First-principles data

rhombohedral Al2C3Ti4V (R-3m, no. 166); HSE06; density of states within about 0.4 eV of the Fermi level: 0.248 states/eV per atom
tetragonal RbBC4N4 (rubidium tetracyanoborate) (I41/a, no. 88), neutral rubidium vacancy, 40-atom cell, from the pure elements; PBEsol; formation energy: 7.11 eV
Si2C3 (Cm), neutral C vacancy (site 2 of 6), 50-atom cell; PBEsol; calculated gap between filled and empty levels: 0.000 eV
monoclinic MoNbS6V (Cm, no. 8); rVV10; bulk modulus: 54 GPa
monoclinic ordered Al2Se2.5S0.5 (Cm, no. 8); SCAN; calculated band gap: 2.38 eV
tetragonal AuSrZn3 (I4mm, no. 107), neutral boron at an interstitial site, 25-atom cell; LDA; density of states within about 0.4 eV of the Fermi level: 0.460 states/eV per atom
Nb6ZrV2Cr3 (Cmmm); PBEsol; density of states within about 0.4 eV of the Fermi level: 1.336 states/eV per atom; shear modulus (Hill average): 15.28 GPa; Young's modulus (Hill average): 44.59 GPa; highest zone-centre vibration of the computed cell: 263.4 cm⁻¹; energy of mixing from Nb2VCr and Nb2ZrCr in the P4/mmm structure: 38.69 meV/atom; Poisson's ratio (Hill average): 0.459
wurtzite-stannite Cu2GeMnS4, neutral antisite germanium on the manganese sublattice, 32-atom cell; PBEsol+DMFT; largest lasting moment of a d shell in the paramagnet: 4.758 μB; largest instantaneous moment of a d shell: 4.784 μB